{"compound": "Cd2Hg2SeTe3", "space_group": "P3m1", "method": "PET-OMat-S (machine-learned potential)", "C44 [GPa]": 11.23, "VRH Poisson's ratio": 0.335, "vL (polycrystal) [km/s]": 2.855, "speed of sound (shear waves, polycrystal) [km/s]": 1.423, "θD from elastic constants [K]": 145.2}
{"compound": "Hf₂Zr₂CN₃", "space_group": "R3m", "method": "PET-OMat-S (machine-learned potential)", "C44 [GPa]": 160.6, "VRH Poisson's ratio": 0.245, "vL (polycrystal) [km/s]": 6.497, "speed of sound (shear waves, polycrystal) [km/s]": 3.773, "θD from elastic constants [K]": 542.3}
{"compound": "TiV3Al2C2", "space_group": "P3m1", "method": "PET-OMat-S (machine-learned potential)", "C44 [GPa]": 127.8, "VRH Poisson's ratio": 0.193, "vL (polycrystal) [km/s]": 8.157, "speed of sound (shear waves, polycrystal) [km/s]": 5.032, "θD from elastic constants [K]": 712.4}
{"compound": "Cs₂NO₈I", "space_group": "I4̄m2", "method": "MACE-MPA-0 (machine-learned potential)", "C44 [GPa]": 3.45}
{"compound": "Cs₂TiBrCl₅", "space_group": "I4mm", "method": "PET-MAD-S 1.6+D3(BJ) (machine-learned potential)", "C44 [GPa]": 11.05, "largest normal-mode wavenumber at the simulation cell's Brillouin-zone center [cm-1]": 326.4}
{"compound": "Fe₂CoPd", "space_group": "P4/mmm", "method": "PET-OMat-S (machine-learned potential)", "C44 [GPa]": 90.03}
{"compound": "Sc4InN5", "space_group": "R-3m", "method": "PET-OMat-S (machine-learned potential)", "C44 [GPa]": 106.3}
{"compound": "In₄Ga₄SSe₇", "space_group": "P3m1", "method": "MACE-MPA-0+D3(BJ) (machine-learned potential)", "C44 [GPa]": 11.49, "VRH Poisson's ratio": 0.269}
{"compound": "half-Heusler TiNiSi", "method": "DFT (PBEsol)", "C44 [GPa]": 109.1, "VRH Poisson's ratio": 0.254, "vL (polycrystal) [km/s]": 7.559, "speed of sound (shear waves, polycrystal) [km/s]": 4.340, "θD from elastic constants [K]": 595.6}
{"compound": "Hf₂ZrCN", "space_group": "R3m", "method": "SevenNet-0 (machine-learned potential)", "C44 [GPa]": 35.89, "VRH Poisson's ratio": 0.359, "vL (polycrystal) [km/s]": 4.906, "speed of sound (shear waves, polycrystal) [km/s]": 2.299, "θD from elastic constants [K]": 312.6}
{"compound": "Zn₅SeTe₄", "space_group": "I4̄", "method": "PET-MAD-S 1.6 (machine-learned potential)", "C44 [GPa]": 33.60}
{"compound": "Zn₂STe", "space_group": "P3m1", "method": "DFT (PBEsol)", "C44 [GPa]": 21.93}
{"compound": "GeSSe", "space_group": "P3m1", "method": "PBE+D3(BJ)", "C44 [GPa]": 11.68, "VRH Poisson's ratio": 0.253}
{"compound": "HfZrN₂", "space_group": "P6̄m2", "method": "PET-OMat-S (machine-learned potential)", "C44 [GPa]": 113.5}
{"compound": "Al6In2Te2Se3S3", "space_group": "P3m1", "method": "MACE-MPA-0+D3(BJ) (machine-learned potential)", "C44 [GPa]": 10.79, "largest normal-mode wavenumber at the simulation cell's Brillouin-zone center [cm-1]": 410.8, "E_mix (ref. In₈Te₂Se₃S₃ and Al₈Te₂Se₃S₃, both P3m1) [meV per atom]": 26.95, "VRH Poisson's ratio": 0.259}
{"compound": "Li4BaP2", "space_group": "I41/amd", "method": "PET-MAD-S 1.6 (machine-learned potential)", "C44 [GPa]": 8.26}
{"compound": "Hf₄Nb₂CN₅", "space_group": "P3m1", "method": "SevenNet-l3i5 (machine-learned potential)", "C44 [GPa]": 137.3, "VRH Poisson's ratio": 0.318}
{"compound": "BiSbSe₃", "space_group": "R3m", "method": "SevenNet-l3i5+D3(BJ) (machine-learned potential)", "C44 [GPa]": 23.92, "VRH Poisson's ratio": 0.301}
{"compound": "CoCuSn₂", "space_group": "P3̄m1", "method": "PET-OMat-S (machine-learned potential)", "C44 [GPa]": 51.63, "VRH Poisson's ratio": 0.336, "vL (polycrystal) [km/s]": 4.158, "speed of sound (shear waves, polycrystal) [km/s]": 2.065, "θD from elastic constants [K]": 262.8}
{"compound": "Ni₂As", "space_group": "P6̄2m", "method": "MACE-MPA-0 (machine-learned potential)", "C44 [GPa]": 8.41, "largest normal-mode wavenumber at the simulation cell's Brillouin-zone center [cm-1]": 272.8, "VRH Poisson's ratio": 0.445, "vL (polycrystal) [km/s]": 4.601, "speed of sound (shear waves, polycrystal) [km/s]": 1.452, "θD from elastic constants [K]": 211.4}
{"compound": "CdZn₄S₄Se", "space_group": "R3m", "method": "PET-OMAD-S (machine-learned potential)", "C44 [GPa]": 24.45}
{"compound": "MgHg₃S₃O", "space_group": "P3m1", "method": "MACE-MPA-0 (machine-learned potential)", "C44 [GPa]": 12.00, "largest normal-mode wavenumber at the simulation cell's Brillouin-zone center [cm-1]": 539.5, "E_mix (ref. MgHg₃O₄ and MgHg₃S₄, both P3m1) [meV per atom]": 15.42, "VRH Poisson's ratio": 0.393, "vL (polycrystal) [km/s]": 3.332, "speed of sound (shear waves, polycrystal) [km/s]": 1.397}
{"compound": "Al₂NP", "space_group": "R3m", "method": "PET-OMat-S (machine-learned potential)", "C44 [GPa]": 54.83}
{"compound": "BaAg₂Ga", "space_group": "R3̄m", "method": "MACE-MPA-0 (machine-learned potential)", "C44 [GPa]": 10.76, "VRH Poisson's ratio": 0.289, "vL (polycrystal) [km/s]": 2.938, "speed of sound (shear waves, polycrystal) [km/s]": 1.600, "θD from elastic constants [K]": 176.2}
{"compound": "PdNiSeTe", "space_group": "P3m1", "method": "PET-OMat-S (machine-learned potential)", "C44 [GPa]": 13.13, "VRH Poisson's ratio": 0.423, "vL (polycrystal) [km/s]": 3.855, "speed of sound (shear waves, polycrystal) [km/s]": 1.404, "θD from elastic constants [K]": 178.8}
{"compound": "Fe2CoAl", "space_group": "P4/mmm", "method": "MACE-MPA-0 (machine-learned potential)", "remark": "doubtful: it relaxed to a cell whose proportions differ from the given one's by over 8%", "C44 [GPa]": 135.1}
{"compound": "InGaS₃", "space_group": "R3c", "method": "PET-OMAD-S (machine-learned potential)", "C44 [GPa]": 15.43, "VRH Poisson's ratio": 0.353, "vL (polycrystal) [km/s]": 4.932, "speed of sound (shear waves, polycrystal) [km/s]": 2.351, "θD from elastic constants [K]": 290.5}
{"compound": "Mg₂GeO₄", "space_group": "I4̄2d", "method": "MACE-MPA-0+D3(BJ) (machine-learned potential)", "C44 [GPa]": 61.93, "VRH Poisson's ratio": 0.306}
{"compound": "CoPt₃Pd₈Ni₄", "space_group": "R3m", "method": "MACE-MPA-0 (machine-learned potential)", "C44 [GPa]": 51.02, "largest normal-mode wavenumber at the simulation cell's Brillouin-zone center [cm-1]": 262.8}
{"compound": "Pb₃S₂Se", "space_group": "P3̄m1", "method": "PET-OMat-S (machine-learned potential)", "C44 [GPa]": 39.33, "VRH Poisson's ratio": 0.278, "vL (polycrystal) [km/s]": 3.287, "speed of sound (shear waves, polycrystal) [km/s]": 1.823, "θD from elastic constants [K]": 199.1}
{"compound": "BeGeAs₂", "space_group": "I4̄2d", "method": "DFT (r2SCAN)", "C44 [GPa]": 70.36, "VRH Poisson's ratio": 0.202, "vL (polycrystal) [km/s]": 5.666, "speed of sound (shear waves, polycrystal) [km/s]": 3.464, "θD from elastic constants [K]": 420.7}
{"compound": "CoAg", "space_group": "P6̄m2", "method": "PET-OMat-S (machine-learned potential)", "C44 [GPa]": 32.19, "VRH Poisson's ratio": 0.345, "vL (polycrystal) [km/s]": 4.378, "speed of sound (shear waves, polycrystal) [km/s]": 2.131, "θD from elastic constants [K]": 291.9}